Computed values

Crystal  Case  Theory  Remark  ²H quadrupole coupling constant C_Q [MHz]  Asymmetry η_Q of the quadrupole coupling tensor
amorphous In-Ga-Zn oxide (In:Ga:Zn = 2:1:2)  H atom (of a hydroxyl; nearest O at 1.023 and 3.11 Å; its O has Zn at 1.95 Å (which has 4 O), Zn at 1.99 Å (4 O), Zn at 2.10 Å (4 O); H at 1.264 Å) at two interstitial H from a split H2 (charge 0; as one H on metal and a hydroxyl; the metals nearest to either H are In at 1.9 Å, Zn at 2.4 Å, Zn at 2.4 Å, Zn at 2.5 Å and Zn at 2.5 Å)  r2SCAN  such values missed their lab check, which had only other elements; a learned potential made the glass  0.163  0.05